First-principles data

HSE06 + spin-orbit coupling gives electrons in K2PtTe2 (space group Immm) a highest power factor normalised by the relaxation time at 300 K of 23 ×10¹⁰ W/(m K² s), a highest power factor normalised by the relaxation time at 600 K of 46 ×10¹⁰ W/(m K² s) and a highest power factor normalised by the relaxation time at 900 K of 67 ×10¹⁰ W/(m K² s).
r2SCAN + spin-orbit coupling predicts that ScIrGe (space group Pnma) (remark: The undoped crystal's own electrons and holes change the coefficient by 10 μV/K or more up to 10²¹ per cm³ at 300 K, up to 10²¹ at 600 K and up to 10²¹ at 900 K, and the second set's often at heavier doping and lower temperature too. Those values, of which some even have their sign reversed, hang on the overlap, and on giving electrons and holes the same relaxation time. HSE06 gives these bands no gap) has a Seebeck coefficient at zero doping and T = 300 K of -3 uV/K, a Seebeck coefficient at zero doping and T = 600 K of -4 uV/K and a Seebeck coefficient at zero doping and T = 900 K of -5 uV/K.
HSE06 + spin-orbit coupling gives p-type conduction in K2B6H6 (potassium hexahydro-closo-hexaborate) (space group Fm-3m) (remark: The holes are so heavy that they may hop rather than move in bands, which the calculation assumes) a Seebeck coefficient (1e+18 cm⁻³ doping, 900 K) of 884 uV/K, a Seebeck coefficient (1e+19 cm⁻³ doping, 900 K) of 685 uV/K, a Seebeck coefficient (1e+20 cm⁻³ doping, 900 K) of 486 uV/K and a Seebeck coefficient (1e+21 cm⁻³ doping, 900 K) of 287 uV/K.
DFT-r2SCAN gives N3WY (space group P2_1/m) (300 K) a Λ_median of heat-carrying phonons of 38 nm, a median heat-carrier speed of 2.9 km s⁻¹ and a median τph (heat carriers) of 13 ps.
r2SCAN + spin-orbit coupling predicts that Ge5Te4Se (space group C2/m) (remark: The undoped crystal's own electrons and holes change the coefficient by 10 μV/K or more up to 10¹⁸ per cm³ at 300 K, up to 10¹⁹ at 600 K and up to 10²⁰ at 900 K, and the second set's often at heavier doping and lower temperature too. Those values hang on the gap, and on giving electrons and holes the same relaxation time. r2SCAN usually makes a gap too narrow. HSE06 gives these bands a gap of 0.28 eV) has a Seebeck coefficient at zero doping and T = 300 K of 104 uV/K, a Seebeck coefficient at zero doping and T = 600 K of 74 uV/K and a Seebeck coefficient at zero doping and T = 900 K of 53 uV/K.
HSE06 + spin-orbit coupling predicts that As4CdSi2Zn (space group I-4) has a Seebeck tensor component Saa at 900 K without doping of -460 uV/K and a Seebeck coefficient Sc of the undoped material at 900 K of -290 uV/K.
DFT-r2SCAN predicts that uklonskovite (NaMg(SO4)F·2H2O) has a ΔHf of -1.82 eV/atom.
DFT-r2SCAN predicts that Zr2Ni7 (space group C2/m) has a ħω_max of 48 meV.
DFT-r2SCAN gives BiIn2O6Sc (space group R3) (remark: signs depend on the cell's orientation) a SHG coefficient d31 of 0.90 pm/V, a SHG coefficient d33 of -0.89 pm/V, a SHG coefficient d11 of -0.81 pm/V and a SHG coefficient d22 of -0.36 pm/V.
DFT-r2SCAN gives Bi3O16V4Y (space group C222) a centre of the most intense infrared absorption band of 753 cm⁻¹, an IIR of the strongest band of 6553 km/mol, a total IR intensity of 30744 km/mol and a highest longitudinal-optic (LO) polar mode frequency of 938 cm⁻¹.
DFT-r2SCAN gives carlfriesite (CaO8Te3) (600 K) an intragrain lattice thermal conductivity along a for a grain size of 100 nm of 2.0 W/m·K, an intragrain lattice thermal conductivity along b for a grain size of 100 nm of 1.3 W/m·K and a phonon thermal conductivity in the c direction inside one 100 nm grain of 2.4 W/m·K.
HSE06 + spin-orbit coupling gives electrons in Be2TeSe (space group P-4m2) a maximum PF/τ at 300 K with a Seebeck coefficient of at least 100 μV/K in magnitude of 2.7 ×10¹⁰ W/(m K² s), a maximum PF/τ at 600 K with a Seebeck coefficient of at least 100 μV/K in magnitude of 14 ×10¹⁰ W/(m K² s) and a maximum PF/τ at 900 K with a Seebeck coefficient of at least 100 μV/K in magnitude of 36 ×10¹⁰ W/(m K² s).
DFT-r2SCAN gives CuO7Rb4Si2 (space group P-1) an atomic volume of 18.5 Å3/atom.
r2SCAN+U gives F5Fe6O7 (space group C2) a constant-volume specific heat capacity at 298 K of 0.651 kJ/(kg K).
HSE06 + spin-orbit coupling predicts that CB electrons in BiO4Zr (space group P-1) has a Seebeck coefficient (1e+18 cm⁻³ doping, 300 K) of -503 uV/K, a Seebeck coefficient (1e+19 cm⁻³ doping, 300 K) of -307 uV/K, a Seebeck coefficient (1e+20 cm⁻³ doping, 300 K) of -131 uV/K and a Seebeck coefficient (1e+21 cm⁻³ doping, 300 K) of -32 uV/K.
DFT-r2SCAN gives half-Heusler CoHfSb a Hf RMS displacement per axis at 0 K of 0.028 Å, a Co RMS displacement per axis at 0 K of 0.037 Å and a Sb RMS displacement per axis at 0 K of 0.031 Å.
DFT-r2SCAN predicts that Sc3SnO (space group P4/mbm) has a Sc RMS displacement per axis at 0 K of 0.046 Å, a Sn RMS displacement per axis at 0 K of 0.038 Å and an O RMS displacement per axis at 0 K of 0.058 Å.
r2SCAN+U predicts that CrO6SnV (space group P4_2nm) has a vibrational free energy at 50 K of 73 meV atom⁻¹, a vibrational free energy at 100 K of 72 meV atom⁻¹, a vibrational free energy at 200 K of 66 meV atom⁻¹, a vibrational free energy at 298 K of 53 meV atom⁻¹, a vibrational free energy at 600 K of -22 meV atom⁻¹ and a vibrational free energy at 1000 K of -177 meV atom⁻¹.
r2SCAN + spin-orbit coupling predicts that Se2Te (space group C2) (remark: The undoped crystal's own electrons and holes change the coefficient by 10 μV/K or more up to 10¹⁹ per cm³ at 900 K, and the second set's often at heavier doping and lower temperature too. Those values hang on the gap, and on giving electrons and holes the same relaxation time. r2SCAN usually makes a gap too narrow. HSE06 gives these bands a gap of 1.05 eV) has a Seebeck coefficient at zero doping and T = 600 K of -79 uV/K and a Seebeck coefficient at zero doping and T = 900 K of 26 uV/K.
HSE06 + spin-orbit coupling predicts that p-type conduction in KLuS2 (potassium lutetium sulfide) (space group R-3m) has a Seebeck coefficient (1e+18 cm⁻³ doping, 600 K) of 609 uV/K, a Seebeck coefficient (1e+19 cm⁻³ doping, 600 K) of 413 uV/K, a Seebeck coefficient (1e+20 cm⁻³ doping, 600 K) of 230 uV/K and a Seebeck coefficient (1e+21 cm⁻³ doping, 600 K) of 87 uV/K.
DFT-r2SCAN gives AgCrS4Sn (space group Imma) (600 K) an intragrain lattice thermal conductivity along a for a grain size of 100 nm of 1.4 W/m·K, an intragrain lattice thermal conductivity along b for a grain size of 100 nm of 1.4 W/m·K and a phonon thermal conductivity in the c direction inside one 100 nm grain of 1.1 W/m·K.
DFT-r2SCAN predicts that SrSnS3 (space group Pnma) (at 600 K) has a 50% thermal conductivity accumulation frequency of 46 cm⁻¹ and a 90% thermal conductivity accumulation frequency of 134 cm⁻¹.
r2SCAN+rVV10 predicts that P2SeSr4 (space group Fd-3m) (300 K) has a force from third-order IFCs as % of that from second-order IFCs at classical thermal displacements of 20, a four-phonon scattering as a percentage of all scattering of heat-carrying phonons of 5 and a Wigner coherence term as a percentage of total κL of 6.
HSE06 + spin-orbit coupling predicts that holes in Ti2Ni2AlSb (space group I-42d) has a Seebeck coefficient (1e+18 cm⁻³ doping, 300 K) of 731 uV/K, a Seebeck coefficient (1e+19 cm⁻³ doping, 300 K) of 533 uV/K, a Seebeck coefficient (1e+20 cm⁻³ doping, 300 K) of 336 uV/K and a Seebeck coefficient (1e+21 cm⁻³ doping, 300 K) of 150 uV/K.